Computed values

Crystal; Symmetry; System; Theory; Result
ScInSi2O7; Imma; -; PBEsol; calculated minimum direct band gap 3.413 eV
Ca₂ScNbO₆; Fm3̄m; -; GW (G₀W₀@r2SCAN); calculated minimum direct band gap 4.662 eV
AuRhGeS₄; Imma; under biaxial strain of -1.5% in the (100) plane; LDA; calculated minimum direct band gap 0.756 eV
K4WO5; I4; +2% biaxial strain in the (110) plane; LDA; calculated minimum direct band gap 2.910 eV
Mg₄Bi₂O; I4/mmm; -; TPSSh; calculated minimum direct band gap 1.171 eV
MgCdSn₂Sb₄; I4̄; -; HISS; "calculated minimum direct band gap 0.936 eV; hole effective mass (harmonic mean over directions) 0.135 m_e"
K2CaTa2O7; I4/mmm; -; HLE17; calculated minimum direct band gap 2.809 eV
AgCdPS₄; I4̄; -; GW (G₀W₀@HSE06); calculated minimum direct band gap 4.061 eV